Calculated properties

crystal	symmetry	system	theory	mean atomic volume [Å³ per atom]
Ga7As3Sb4	R3	-	PET-MAD-S 1.6 (machine-learned potential)	26.1
IrCu2Al4	Cmmm	-	LDA	14.0
Hg2Zn5S5Se2	R3m	-	r²SCAN	22.2
Mn2RuGa	P4/mmm	at 4 gigapascals	PBEsol	12.6